Computed values

HSE06 on r2SCAN geometries gives an O atom (bonded to 1 In, 1 Ga and 2 Zn; 3.20 Å from the defect) at interstitial H (charge +1; as a hydroxyl; nearest metals Ga at 2.2 Å, Zn at 2.3 Å, Zn at 2.4 Å, In at 3.1 Å and Ga at 3.1 Å) in amorphous InGaZnO4 of low density (4.75 g/cm³) (remark: such values missed their lab check; a learned potential made the glass; includes a lasting rearrangement of the glass) a ¹⁷O QCC (C_Q) of -2.89 MHz.

optB88-vdW//r2SCAN+rVV10 gives an inhibitor layer of methanesulfonic acid (bound by MeSO3H → CH3SO3* + ½ H2) on TiN(100) (clean surface) (1.78 nm² cell) (remark: r2SCAN+rVV10 missed its lab check on layers' densities and losses; its electronic state is in doubt) a reaction energy per newly adsorbed molecule as the surface density rises from 5.6 to 6.2 molecules/nm² of 3.41 eV.

r2SCAN+rVV10 predicts that a surface Hf atom (bonded to 6 O, and to O of the adsorbate; 1.1 Å below the adsorbate-free surface's top heavy atom) beside intact adsorbed N2O on clean m-HfO₂(1̄11) (coverage 0.76 per nm²) has a shortest Hf–O bond length of 2.03 Å, a longest Hf–O bond length of 2.26 Å and a substrate–adsorbate bond distance d(Hf–O) of 2.49 Å.

PBEsol on HSE06 geometries predicts that a nearest-neighbor Oᵢ–Oᵢ pair in beta-gallium oxide (charge -1, spin 1/2, about Ci symmetry, nucleus: O with 1 O at 1.30 Å and 1 Ga at 1.97 Å, part of the defect and with the most spin, mean of 2 alike) (remark: this charge is never the stable one; the sign means little, as η is near 1) has a ¹⁷O quadrupolar coupling constant CQ of -13.9 MHz.

optB88-vdW//r2SCAN+rVV10 predicts that H2 adsorbed on a full inhibitor layer of methanesulfonic acid (bound by MeSO3H → CH3SO3* + ½ H2; 5.7 per nm²) on Ru(0001) (clean surface) (1.57 nm² cell) (remark: r2SCAN+rVV10 missed its lab check on layers' densities and losses; the reference surface relaxed to a lower form) has an adsorption energy for molecular (undissociated) adsorption, negative if favorable of -0.56 eV.

CCSD(T)-corrected RPA+rSE//r2SCAN+rVV10 gives AlMe3 adsorbed on dried amorphous SiO2, with strained, exposed Si and 1.4 free OH per nm² (coverage 0.69 per nm², intact) (remark: not checked against measurements; partly dissociated, with a bond stretched by over 18%; one small patch, and a learned potential made the glass; counts from the monomer, though the vapour can be largely dimers; the surface is metastable, as it has a lower form; at best metastable, as a reacted form is lower in r2SCAN+rVV10) an adsorption energy E_ads (negative = exothermic) of -1.37 eV.

DD-PBE0 on r2SCAN geometries gives an interstitial In atom in hydrogenated amorphous silicon containing 10 at.% hydrogen (Fermi level at mid-gap) (remark: not checked against measurements; a learned potential made the glass; the cell was lower at charge 0, which isn't counted) a stable charge state q of 1 e.

rev-vdW-DF2 gives an ordered monolayer of the thiol C7H8S (R-SH → RS* + ½ H2, R = benzyl) on adsorbate-free Cu(111) surface (3.64 molecules per nm², 1 per cell) (remark: this kind of calculation missed its lab check; without the metal adatoms that real thiolates bind; such tilts were far too large) an inclination of the molecular tails to the surface normal of 51 degrees.

optB88-vdW//rev-vdW-DF2 predicts that HCOOH* → HCO* + OH* on CO-precovered Rh(111) (6.0 CO/nm²) (1.01 nm² cell) (remark: the same calculation in rev-vdW-DF2 missed its lab check on clean surfaces' barriers; the barrier may be too high, as the path starts above the reactants' lowest state; the clean surface's value is doubtful) has a ΔETS relative to the clean surface (gas-phase reference for both) of -0.06 eV.

r2SCAN-D4//ωB97X-D3(BJ) predicts that the gas-phase dissociative ionization e⁻ + n-C3F7OCF=CF2 → CF2OCFCF2 + C2F5⁺ + 2 e⁻ (parent molecule: perfluoro(propyl vinyl ether)) has a thermochemical onset at 0 K of 12.84 eV.

ωB97M-V//ωB97X-D3(BJ) predicts that the gas-phase DEA reaction IrI₃ + e⁻ → IrI₂⁻ + I (remark: not checked against measurements; includes a large, rough spin-orbit shift; a ground state's spin is unsure) has a thermochemical onset at 0 K of -2.18 eV.

ωB97M-V//ωB97X-D3(BJ) predicts that gaseous SbMe2 (name: dimethylantimony) has an antimony 5p content of the orbital containing the added electron in the relaxed negative ion of 95 % and a root-mean-square radius of the excess electron's orbital at the optimized anion geometry of 2.0 Å.

r2SCAN predicts that Si on Y's site next to interstitial O in cubic Y2O3 in Ia-3 (charge -1, on the Y site with 6 O at 2.25 to 2.33 Å, atom: Y with 7 O at 2.23 to 2.77 Å, 2.3 Å from the defect) has an Y Bader charge q (ground state) of 2.21 e and a change in Y Bader charge relative to the perfect crystal of 0.01 e.

scalar-relativistic r2SCAN gives a free pair of neutral mercury and lead atoms (lowest electronic state found, positive if the Pb end is positive) an electric dipole moment at an internuclear distance of 1 Å of 1.12 D, an electric dipole moment at an internuclear distance of 1.1 Å of 0.77 D, an electric dipole moment at an internuclear distance of 1.2 Å of 0.31 D, an electric dipole moment at an internuclear distance of 1.3 Å of 0.51 D, an electric dipole moment at an internuclear distance of 1.4 Å of 0.39 D and an electric dipole moment at an internuclear distance of 1.5 Å of 0.17 D.

rev-vdW-DF2 predicts that an adlayer of IrCp on Si-terminated IrSi(011) (axes b < a < c) (1.57 nm² cell) (remark: not checked against measurements; a forced packing, past saturation) has an average formation energy per adsorbate with respect to solid Ir, CH₄ gas and H₂ gas, 5.1 adsorbates/nm² of 6.08 eV.

optB88-vdW//rev-vdW-DF2 gives the reaction IrCl(CO)3(g) + 1/2 SiH4(g) → Ir(s) + 1/2 SiCl2(g) + 3 CO(g) + H2(g) (remark: this method missed its lab check, putting depositions too far uphill) a reaction energy without zero-point or thermal corrections of 1.85 eV, a ΔG_rxn (200 °C, each gas at 1 bar) of -0.27 eV, a ΔG_rxn (300 °C, each gas at 1 bar) of -0.67 eV and a ΔG_rxn (400 °C, each gas at 1 bar) of -1.06 eV.

r2SCAN+rVV10 gives the reaction SiH2Cl2(g) → SiHCl2* + H* (dissociative adsorption; SiHCl2 goes to the C atom and H to the Si atom) at the two atoms of one dimer (bare Si and bare C) on clean Si(001)-2×1 (2.36 nm² cell) (remark: not checked against measurements) a precursor-state adsorption energy before reaction (negative = bound) of -0.51 eV and a reaction energy with the separated reactants as the zero of energy, to the product of -2.59 eV.

HSE06 on r2SCAN geometries gives the P42/mnm phase of SnO₂ containing 1.1×10²¹ tungsten atoms per cm³ in place of 4.17% of its tin atoms (periodic array of neutral dopants, at the undoped r2SCAN lattice, no spin-orbit coupling) (remark: not checked against measurements; dopant states pin the Fermi level, so the carrier count is an estimate) a spin magnetic moment per dopant atom of 1.5 μB, an on-site magnetic moment of tungsten of 1.16 μB and a magnetic moment on the ligands of W of -0.05 μB.

RPBE//r2SCAN+rVV10 gives the reaction I(g) → I(surface) on Al(110) + 4.4 I/nm² (adsorbed on the bare surface) (0.90 nm² cell) (remark: r2SCAN+rVV10 missed its lab check) a mean ΔE_rxn from zero up to this coverage of -2.26 eV.

rev-vdW-DF2//r2SCAN+rVV10 gives the etch step *MoCl4 + *Cl → MoCl5(g) (the Mo is an adatom, and takes Cl from the terrace) on Mo(110) with 5.4 Cl per nm² on its terrace (1.12 nm² cell) (remark: not checked against measurements; the open-shell product is less sure) a ΔE_rxn including desorption of the products of 5.80 eV, a desorption energy of the product molecule of 5.53 eV and a desorption energy of the gaseous product from its lowest adsorbed form found of 5.94 eV.

ωB97M-V//ωB97X-D3(BJ) gives the gas-phase dissociative electron attachment e⁻ + TaCl4(OMe) → TaCl3(OMe)⁻ + Cl (remark: not checked against measurements; far from the other functionals; spin-contaminated) a thermochemical onset at 0 K of 2.18 eV.

RPBE-D3//r2SCAN+rVV10 predicts that atomic O adsorbed on chlorinated α-Al2O3(0001), with 5.1 terminal Cl and 5.1 bridging OH per nm² (coverage 0.73 per nm²) (remark: not checked against measurements; at best metastable, as a reacted form is lower in r2SCAN+rVV10; a bond of the surface opens) has an adsorption energy E_ads (negative = exothermic) of -1.69 eV and an adsorption energy referenced to half a gas-phase O₂ molecule of 1.21 eV.

r2SCAN gives an O atom (bonded to 4 Zn; 2.62 Å from the defect) at an O vacancy (charge +2; the missing O was bonded to 4 Zn; nearest metals Zn at 1.9 Å, Zn at 2.0 Å, Zn at 2.1 Å, Zn at 2.5 Å and Zn at 2.9 Å) in In-Zn-O in the amorphous phase (In:Zn at. ratio 1:5) (remark: such values missed their lab check; a learned potential made the glass) a ¹⁷O QCC (C_Q) of -1.88 MHz and an EFG asymmetry parameter η of 0.85.

r2SCAN+rVV10 predicts that a surface Ti atom (bonded to 5 O, and to Cl of the adsorbate; 0.7 Å below the adsorbate-free surface's top heavy atom) beside intact adsorbed MoO2Cl2 on clean anatase-TiO₂(101) slab (coverage 0.86 per nm²) (remark: partly dissociated, with a bond stretched by over 18%) has a shortest Ti–O bond length of 1.87 Å, a longest Ti–O bond length of 2.06 Å and a substrate–adsorbate bond distance d(Ti–Cl) of 2.46 Å.

transition-state theory on optB88-vdW//r2SCAN+rVV10 gives butanethiol adsorbed on W(110) (clean surface) (1.13 nm² cell, gas at 10 Pa) (remark: not checked against measurements) a log10 of the equilibrium fractional coverage by the intact molecule at 250 °C, ignoring reactions of 0.0.

PBEsol on rescaled r2SCAN geometries predicts that a freestanding 0.4 nm (110) film of nickel monoaluminide in Pm3̄m (2 atomic layers, 300 K, current along [1-10]) (remark: not checked against measurements) has a ballistic conductance per unit width for a Fermi level shift of -0.2 eV of 7.37 G₀/nm, a ballistic conductance per unit width for a Fermi level shift of -0.1 eV of 7.66 G₀/nm, a ballistic conductance per unit width for a Fermi level shift of +0.1 eV of 7.04 G₀/nm and a ballistic conductance per unit width for a Fermi level shift of +0.2 eV of 6.43 G₀/nm.

PBEsol gives wurtzite Al0.67Sc0.33N with C on 2.08% of the anion sites and O on 2.08% of the anion sites (stress-free, one quasi-random Al32Sc16CN46O cell, single domain) (remark: the same calculation in r2SCAN+rVV10 missed its lab check) a piezoelectric tensor component d33 of 29.1 pm/V, a piezoelectric tensor component d31 of -10.3 pm/V, a piezoelectric tensor component d15 of -2.5 pm/V and a d33,f (clamped film, along c) of 14.63 pm/V.

harmonic transition-state theory on optB88-vdW//rev-vdW-DF2 predicts that the elementary step *AlF + *H → *Al + *HF on the Al-terminated (100) surface of RuAl (remark: the same calculation in rev-vdW-DF2 missed its lab check on barriers; a lower path, on which other bonds change too, may exist; a lower minimum lies just before the saddle) has a log10(kf/s⁻¹) at 200 °C, per site at unit coverages of -13.7, a log10(kf/s⁻¹) at 300 °C, per site at unit coverages of -8.9 and a log10(kf/s⁻¹) at 400 °C, per site at unit coverages of -5.6.

HSE06 ΔSCF on r2SCAN geometries predicts that an In atom (with a share of the trapped electrons; neighbours O at 2.08, 2.13 and 2.17 Å; nearest metal In at 2.84 Å; 1.72 Å from the defect) at an O vacancy (charge 0; the missing O was bonded to 2 In and 2 Zn; nearest metals In at 1.7 Å, In at 2.2 Å, Zn at 2.2 Å, Zn at 2.6 Å and In at 3.4 Å) in amorphous In-Ga-Zn oxide (In:Ga:Zn = 4:2:3) (remark: not checked against measurements; a learned potential made the glass) has a ΔEB(In 3d) with respect to the pristine-film In average of -0.30 eV.

optB88-vdW//rev-vdW-DF2 predicts that an adlayer of atomic Al on Al-terminated θ-CuAl2(001) (1.46 nm² cell) (remark: not checked against measurements) has a mean formation energy per adsorbate under Al-rich conditions (μ_Al of the bulk solid) at 0.7 nm⁻² of 0.00 eV, a mean formation energy per adsorbate under Al-rich conditions (μ_Al of the bulk solid) at 10.9 nm⁻² of -0.04 eV, a mean formation energy per adsorbate under Al-rich conditions (μ_Al of the bulk solid) at 13.7 nm⁻² of -0.03 eV, a mean formation energy per adsorbate under Al-rich conditions (μ_Al of the bulk solid) at 14.4 nm⁻² of -0.03 eV, a mean formation energy per adsorbate under Al-rich conditions (μ_Al of the bulk solid) at 15.1 nm⁻² of -0.02 eV and a mean formation energy per adsorbate under Al-rich conditions (μ_Al of the bulk solid) at 15.7 nm⁻² of -0.01 eV.

r2SCAN+rVV10 gives the reaction SiH2(g) + Cl* → SiH2Cl* (insertion in a surface bond) at a surface Ge atom next to Ge on Cl-covered Si(001)-2×1 (2.36 nm² cell) a R(Si-Ge) in the transition-state geometry, new bond of 2.34 Å, a R(Si-Cl) in the transition-state geometry, new bond of 2.83 Å, a d(Ge–Cl) at the TS (bond cleaved) of 2.50 Å and a lower bound on the imaginary mode frequency at the first-order saddle point of 107 cm⁻¹.

optB86b-vdW on r2SCAN geometries gives a neutral Ta vacancy in TaN in P-6m2 (rich limits set by the pure elements or spontaneous vacancies, ignoring other compounds) (remark: not checked against measurements) a formation energy in the Ta-rich limit of 3.66 eV and a formation energy in the N-rich limit of 0.99 eV.